When RhBiSe (space group P213) is calculated with HSE06 hybrid DFT, the volume is 20.8 Å³ per atom.

We ran r2SCAN+D3(BJ) on CsNaCdO2 (space group C2/m) and found that its static dielectric constant is 11.0.